Computed values

an O vacancy with added H near the interface of SiO2 on the polar faces of 4H-SiC, 5.0 Å into the amorphous SiO2 from interface 1, the Si face, (0001), of 4H-SiC against SiO2 by TASK (remark: one site in one model; one charge is only metastable; the passivant doesn't stay bonded at the defect; its depth differs with its charge; the same calculation in HSE06 missed its lab check) → transition level above valence band of 4H-SiC (+3/+2) -0.05 eV, transition level above valence band of 4H-SiC (+3/+1) -1.87 eV, transition level above valence band of 4H-SiC (+2/+1) -3.69 eV